Task: estimate the rev-vdW-DF2 result for the reaction SiBrCl* → SiBr* + Cl* on Si-terminated TaSi2(10-12) (remark: this method missed its lab check; the saddle is mainly another motion than the bond's breaking).
Answer: intrinsic activation energy of the surface step, from the adsorbed reactant 0.28 eV

Task: estimate the optB88-vdW//rev-vdW-DF2 result for the reaction SiI3OH* → SiI2OH* + I* on Si-terminated tetragonal WSi2(112) (remark: the same calculation in rev-vdW-DF2 missed its lab check).
Answer: intrinsic activation energy of the surface step, from the adsorbed reactant 0.19 eV and ETS − E(gas-phase reactant) -0.72 eV

Task: estimate the optB88-vdW//rev-vdW-DF2 result for the reaction CHOH* → HCO* + H* on Sc/Si-terminated ScSi(010) (axes c < a < b) (remark: the same calculation in rev-vdW-DF2 missed its lab check; the program warned about an electronic state).
Answer: intrinsic activation energy of the surface step, from the adsorbed reactant 0.61 eV

Task: estimate the rev-vdW-DF2 result for the dissociation of adsorbed CH2NH2 into adsorbed CH2 and NH2 on the Si-terminated NiSi2(111) surface (remark: this method missed its lab check).
Answer: intrinsic activation energy of the surface step, from the adsorbed reactant 0.96 eV

Task: estimate the optB88-vdW//rev-vdW-DF2 result for CCCHCHCC(ads) → CCHCHCC(ads) + C(ads) on Mo(110) (remark: the same calculation in rev-vdW-DF2 missed its lab check).
Answer: intrinsic activation energy of the surface step, from the adsorbed reactant 1.14 eV

Q: What does optB88-vdW//rev-vdW-DF2 give for cyclo[C(C(CH)(CH3))CCHC(CH3)(O)CHCH](ads) → cyclo[C(C(C)(CH3))CCHC(CH3)(O)CHCH](ads) + H(ads) on Ru(10-11) (remark: the same calculation in rev-vdW-DF2 missed its lab check)?
A: The intrinsic activation energy of the surface step, from the adsorbed reactant is 0.64 eV.

Q: What does RPBE//rev-vdW-DF2 give for CHCHCHC* + CH* formation from CHCHCHCHC* on the (210) plane of TiSi with a terminating Si layer (unit cell edges b < c < a) (remark: the barrier may be too low, as DFT didn't follow the whole path)?
A: The intrinsic activation energy of the surface step, from the adsorbed reactant is 1.28 eV.

Task: estimate the r2SCAN+rVV10//rev-vdW-DF2 result for surface decomposition of SiBr2I* to SiBr2* + I* on the Si termination of TiSi2(111) in the C54 phase (remark: the same calculation in rev-vdW-DF2 missed its lab check).
Answer: intrinsic activation energy of the surface step, from the adsorbed reactant 0.08 eV